| compound | case | method | remark | activation barrier (from the adsorbed state) [eV] | transition-state energy (relative to the separated reactants) [eV] |
|---|---|---|---|---|---|
| α-cristobalite SiO2(101) with 4.9 single silanols per nm² | reaction O-BCl2* + NH3 → O-BCl(NH2)* + HCl (co-reactant's ligand exchange; following O-H* + BCl3 → O-BCl2* + HCl; the grafted B is bonded to one O of the surface), 1.63 nm² cell | ωB97M-V//r2SCAN+rVV10 | r2SCAN+rVV10 missed its lab check on barriers | 1.06 | -0.47 |